According to AMSET without the carriers' screening of phonons (r2SCAN's bands fitted to HSE06's, with spin-orbit coupling), rhombohedral Sb2Te3 [R-3m] has a S (AMSET, ne = 10¹⁹ cm⁻³, T = 900 K) of -133 uV/K and an inverse electron lifetime due to polar phonons in the impurity-free crystal at 900 K of 69.0 per ps.
According to r2SCAN meta-GGA, Pd3 Se4 Zn1 [P-43n] has a ΔHf of -0.48 eV atom⁻¹.
According to r2SCAN+U, 2H delafossite CuInO2 has a ρ_calc of 6.37 g/cm^3 and a decomposition energy ΔEd (compound minus competing phases) of 10 meV per atom.
At the r2SCAN meta-GGA level, Mg3Bi2 [Ia-3] shows a ΔHf of -0.33 eV atom⁻¹. Experiment gives Mg3Bi2 (P-3m1) a formation enthalpy of -126.8 kJ/mol.
At the r2SCAN+D4 level, Sb2 Te1 [P-3m1] shows a volume per atom of 30.1 A^3/atom.
According to r2SCAN+rVV10, S3 Si2 [R-3] has a volume per atom of 22.8 A^3/atom.
According to r2SCAN meta-GGA, LiCu6In3Hf2O12 [P-31m] has a ρ_calc of 6.68 g/cm^3, a decomposition energy ΔEd (compound minus competing phases) of 42 meV per atom and a cohesion energy of 5.11 eV atom⁻¹.
At the r2SCAN meta-GGA level, Mo1 O6 W1 [P21/c] shows a volume per atom of 13.3 A^3/atom.
At the r2SCAN+rVV10 level, Cu4 Ge4 Li7 Mg1 [P-43m] shows a bulk modulus K of 71 GPa.
At the r2SCAN+rVV10 level, the (110) surface plane of O8 Ti3 Zr1 [I-42d] shows a surface energy σ of 0.97 J/m².
At the r2SCAN meta-GGA level, F12 Fe2 K1 Li2 Rb3 [P4/nmm] shows a ΔHf of -2.97 eV atom⁻¹.
At the r2SCAN+rVV10, from the Fermi surface level, Ba1 Bi4 O12 Rb3 [P4/mmm] shows an average Drude plasma frequency of 2.86 eV.
According to HSE06 with spin-orbit coupling where it matters, over all directions, S2 Se1 Ti1 [P21/m] (carriers: electrons) has an electron band mass of 0.42 m_0.
According to r2SCANh, Bi2Ti2O7 [Cc] has an εs of 119.8. In the lab, Bi2Ti2O7 (Fd-3m) shows a static permittivity of 104.
At the a learned potential, on a structure that the potential relaxed and DFT didn't level, K2SeS4 [P-1] shows a volume of the MLFF-optimized structure without DFT optimization of 28.44 A^3/atom, a MLFF formation energy E_form of the MLFF-optimised structure without DFT re-optimisation of -0.683 eV atom⁻¹ and a MLIP energy above competing phases (MLIP-relaxed structure, no DFT relaxation) of 19 meV per atom.
According to r2SCAN+rVV10, Bi2O2(TeO3) [Aem2] has a net spin moment of 0.00 μB per atom.
At the r2SCAN meta-GGA level, Al3 Hf2 Ti2 [P6/mmm] shows a calculated band-gap energy of 0.00 eV.
According to r2SCAN meta-GGA, Be1 Co4 Si1 Ti2 [I41/amd] has a hardening of the highest Raman-active phonon for 1% linear compression of 21.8 cm^-1.
At the HSE06 hybrid DFT level, Ba1 O8 Sr2 V2 [R-3m] shows a high-frequency dielectric constant of 3.48, a frequency of the lowest-lying optic mode at the zone centre of -102 cm^-1 and a highest zone-centre phonon wavenumber with the longitudinal-optical (LO) correction of 954 cm^-1.
According to DFT (PBEsol), LiAg2Ge [Fm-3m] has a net spin moment of 0.00 μB per atom.
At the r2SCAN0 level, O5 Rb3 Re1 [P-1] shows a high-frequency dielectric constant of 2.48, a frequency of the lowest-lying optic mode at the zone centre of 31 cm^-1 and a highest zone-centre phonon wavenumber with the longitudinal-optical (LO) correction of 929 cm^-1.
According to r2SCANh, O24 Ta4 Ti7 [Pmmm] has a high-frequency dielectric constant of 5.78, a frequency of the lowest-lying optic mode at the zone centre of -182 cm^-1 and a highest zone-centre phonon wavenumber with the longitudinal-optical (LO) correction of 954 cm^-1.
At the Boltzmann equation in PET-MAD, on a structure that the potential relaxed and DFT didn't level, PbCu2O2 [C2/c] (temperature: 300) shows a mean lattice thermal conductivity κL at 300 K (BTE, machine learning potential) of 3.08 W/m-K, a highest principal lattice thermal conductivity at 300 K from the Peierls–Boltzmann equation with a machine-learned force field of 3.62 W/m-K, a smallest eigenvalue of κ_lat (ML potential, phonon BTE, T = 300 K) of 2.67 W/m-K, a MLIP-based Boltzmann-transport lattice thermal conductivity anisotropy (highest/lowest direction) at 300 K of 1.35, a direction-averaged LTC in the isotopically pure limit at 300 K (MLP-based phonon BTE) of 3.10 W/m-K and a mean frequency-normalised phonon linewidth at 300 K from MLIP-based Boltzmann transport of 2.17 %.
At the r2SCAN meta-GGA level, the (010) surface of GeSiO(PO4)2 [P1] shows a surface energy σ of 0.69 J/m².